Calculated properties

HfZrO4 (space group Pc), Ga on Hf's site next to N on O's site, polar orthorhombic phase, Hf and Zr in alternate (001) planes, charge +2, on the O site with 2 Hf at 2.12 to 2.24 Å and 2 Zr at 2.15 to 2.26 Å | r²SCAN | net atomic charge from Bader analysis for one Zr atom 3.7 Å from the center of the defect: 2.69 e | net atomic charge from Bader analysis for one O atom 4.8 Å from the center of the defect: -1.31 e | net atomic charge from Bader analysis for one Zr atom 5.5 Å from the center of the defect: 2.69 e
Zr adatom on a free-standing 1H-MoTe$_2$ monolayer with a V_Te2 column vacancy (top and bottom Te of the same column missing), at its landing site | r²SCAN+rVV10 | QTAIM charge of Zr: 1.16 e | local magnetic moment on the Zr atom from Hirshfeld partitioning: 0.00 Bohr magnetons | net magnetic moment (spin): 0.0 Bohr magnetons | nearest-neighbour Zr–Mo distance: 2.64 Å